Calculated properties

boron oxyfluoride (BOF) in Pca2_1, no. 29, (010) slab; r2SCAN meta-GGA; VBM depth below vacuum 10.88 eV
GeInSe3 in P-31m, no. 162; r2SCAN+rVV10; density ρ 5.49 g cm⁻³; ΔE vs. competing phases -42 meV per atom; atomization energy per atom 3.47 eV per atom
hafnium tantalum carbide (HfTa2C3) in P4/nmm, no. 129, (110) slab; r2SCAN meta-GGA; surface energy per unit area 1.69 J/m^2
KSc5Ir4Ag2 in P4/mmm; r2SCAN meta-GGA; net magnetization 0.00 μB/atom
Ge3Mo2Si3Tc in Pnma, no. 62; r2SCAN meta-GGA; bulk modulus K 190 GPa
yttrium silver gallium oxide (Y2AgGaO5) in P31m, no. 157; r2SCAN meta-GGA; electron density-of-states effective mass 0.48 m_e; hole density-of-states effective mass 10.25 m_e; smallest splitting between the lowest and next conduction bands near the conduction band minimum 1.00 eV; effective electron mass m_n* in the direction of lowest mass 0.42 m_e; electron effective mass in the heaviest direction 0.53 m_e; energy of the lowest opposite-spin conduction state above the conduction band minimum 0.00 eV
Ba3V4O13 in C2/c; HSE06 hybrid DFT; heat of formation -2.83 eV per atom
strontium aluminum silicide (SrAl47Si16) in I4/mmm, no. 139; r2SCAN meta-GGA; net magnetization 0.00 μB/atom
InAl6Sb7 in P63; r2SCAN+rVV10; heat of formation -0.23 eV per atom
ABW-type CsFeO4Si; r2SCAN+U; density ρ 3.83 g cm⁻³; ΔE vs. competing phases -30 meV per atom
HMo3N3 in P-3m1, no. 164; r2SCAN meta-GGA; volume 9.5 Å³ per atom
CuAu-ordered copper aluminum disulfide; r2SCAN+rVV10; density ρ 3.54 g cm⁻³; ΔE vs. competing phases 13 meV per atom; atomization energy per atom 4.46 eV per atom; vs expt.: CuAlS2 (chalcopyrite, I-42d): density 3.47 g/cm³